Calculated properties

With mBEEF, we obtain for orthorhombic perovskite GaLaO$_{3}$ a calculated band gap of 4.4 eV. Measurements on it find a band gap of 4.4 eV (orthorhombic perovskite).
With DFT (r2SCAN), we obtain for CdHg$_{2}$SeTe$_{2}$ (space group No. 36) a lattice constant a of 13.63 Å, a lattice constant b of 7.857 Å, a lattice constant c of 7.454 Å, a density of 7.055 g/cm³, a mean distance to the nearest neighbour of 2.730 Å and a shortest distance between two atoms of 2.660 Å.
With DFT (PBEsol), we obtain for the (101) facet of Fe-Sn compound FeSn$_{4}$ (space group No. 124) (8.5 Å thick) a surface energy of 0.8 J/m².
With DFT (PBEsol), we obtain for Cd$_{2}$Mg$_{2}$S$_{3}$Se (space group No. 8) a lowest optical phonon at the zone centre (negative if imaginary) of 39.22 cm⁻¹.
With DFT (r2SCAN), we obtain for Pt substituting for Pd (site 2 of 3) in Pd3Cu3In2 (space group Pmmm) (1 in 12) a substitution energy of -0.1 eV.
With DFT (r2SCAN), we obtain for CCaFO$_{3}$Rb(11$\bar{2}$0) (space group No. 187) (5.1 Å thick) an ionization energy of 5.8 eV.
Calculations on a neutral Hf monovacancy (VHf) (site 2 of 2) in C$_{2}$GeHf$_{4}$S (space group No. 187) (32-atom supercell, referenced to the pure elements) with hybrid DFT (HSE06) (remark: doubtful: it includes the strain energy of another functional's geometry) yield a formation energy of 4.9 eV.
With SCAN, we obtain for a neutral Ta monovacancy (VTa) (site 2 of 3) in tantalum molybdenum carbide TaMoC$_{2}$ (space group No. 174) (supercell of 36 atoms) a density of states within about 0.4 eV of the Fermi level of 0.361 states/eV per atom.